Simulation summary

Task: estimate the DFT-HSE06 result for Rb3OCl (space group Cmcm).
Answer: computed minimum direct band gap 2.17 eV

Task: estimate the DFT-r2SCAN result for Na11Hg2Cd2 (space group P-3m1).
Answer: atomic volume 28.0 Å3/atom

Task: estimate the DFT-r2SCAN result for Sc2Mo3GaSi3 (space group P-1).
Answer: enthalpy of formation -0.67 eV atom⁻¹

Q: What does DFT-r2SCAN give for PbBrF (space group P-6m2)?
A: The ρ is 7.28 g/cc, the energy above the lowest-energy combination of other phases is 71 meV atom⁻¹ and the cohesive energy (E_coh) is 3.46 eV atom⁻¹.

Task: estimate the DFT-PBE result for BaSrZn (space group I4mm).
Answer: ρ 3.98 g/cc, energy above the lowest-energy combination of other phases 3 meV atom⁻¹, cohesive energy (E_coh) 1.67 eV atom⁻¹ and electronic DOS g(E_F) 1.01 per eV per atom

Task: estimate the DFT-r2SCAN result for Na7(HPO4)2(PO4) (space group Pmn2_1).
Answer: atomic volume 13.1 Å3/atom

Task: estimate the DFT-r2SCAN result for Sm2Zr3F16 (space group P422).
Answer: enthalpy of formation -4.03 eV atom⁻¹

Q: What does DFT-r2SCAN give for Mg2Ga2O5 (space group C2/m)?
A: The average electron effective mass is 0.33 m_0.

Q: What does r²SCAN+rVV10 give for NdOs2Ir2B4 (space group P-4)?
A: The ρ is 13.80 g/cc, the energy above the lowest-energy combination of other phases is 47 meV atom⁻¹ and the electronic DOS g(E_F) is 0.28 per eV per atom.

Task: estimate the r²SCAN+rVV10 result for KLiO (space group P63/mmc).
Answer: atomic volume 13.5 Å3/atom

Task: estimate the DFT-HSE06 result for Mg2GaTe2I3 (space group P3m1).
Answer: computed minimum direct band gap 1.36 eV

Task: estimate the DFT-PBE result for Ni2Pt3ZnH2 (space group P4/mmm).
Answer: total magnetic moment per atom 0.00 μB per atom

Q: What does r²SCAN+rVV10 give for KAuS2 (space group P4/mbm)?
A: The computed Kane energy parameter of the lowest vertical band-to-band transition is 0.00 eV.

Q: What does DFT-HSE06 give for Rb2ThF6 (space group P-62m)?
A: The computed bandgap energy is 8.82 eV.

Task: estimate the DFT-r2SCAN result for ThSbTe (space group I4/mmm).
Answer: electrical resistivity of a square nanowire 8 nm wide at 300 K (r2SCAN) 47.2 uOhm cm

Q: What does DFT-HSE06 give for TlI3 (space group R-3m)?
A: The computed minimum direct band gap is 1.91 eV.

Task: estimate the r²SCAN+rVV10 result for KScSeS (space group P2/m).
Answer: hole Fröhlich coupling constant α 1.62, large hole polaron binding energy 59.8 meV, average energy of the polar LO modes 37 meV and ε_static (polaron model input) 13.4

Q: What does a learned potential, on a structure that the potential relaxed and DFT didn't give for Na2NO3F (space group Pnma)?
A: The mean atomic volume of the structure optimised with a machine-learned potential and not with DFT is 13.03 Å3/atom, the ΔE_f with both energy and relaxation from an ML potential instead of DFT is -1.510 eV atom⁻¹ and the energy relative to competing phases from a machine-learning potential, on a geometry optimized with the potential but not with DFT is 56 meV atom⁻¹.

Task: estimate the DFT-r2SCAN result for Sn3SeS2 (space group Ama2).
Answer: ρ 5.17 g/cc, energy above the lowest-energy combination of other phases 21 meV atom⁻¹ and cohesive energy (E_coh) 3.49 eV atom⁻¹

Task: estimate the DFT-PBEsol result for BaBeP (space group P-6m2).
Answer: ρ 4.75 g/cc and electronic DOS g(E_F) 0.69 per eV per atom

Q: What does DFT-r2SCAN give for Rh3HgInS2 (space group R-3m)?
A: The ρ is 9.04 g/cc and the electronic DOS g(E_F) is 0.48 per eV per atom.

Q: What does linear response in PBEsol give for La2SeI (space group R-3m)?
A: The electron-phonon mass enhancement parameter λ is 0.56.

Task: estimate the DFT-HSE06 result for RbTlBaCr2O8 (space group R3m).
Answer: computed minimum direct band gap 3.97 eV

Q: What does DFT-HSE06 give for Na2ZrBr6 (space group P-31m)?
A: The computed minimum direct band gap is 3.87 eV.